1. c-Si, substitutional B impurity next to a Si interstitial, charge 0, spin 1/2, about Cs symmetry, nucleus: Si with 4 Si at 2.34 to 2.35 Å, 3.48 Å from the atom with the most spin, mean of 2 alike: HSE (remark: this charge is never the stable one; the isotropic part lacks core polarization) ²⁹Si principal hyperfine coupling constant (smallest in magnitude) -23.3 MHz, ²⁹Si principal hyperfine coupling constant (intermediate in magnitude) -24.7 MHz, ²⁹Si A-tensor eigenvalue of greatest magnitude -34.0 MHz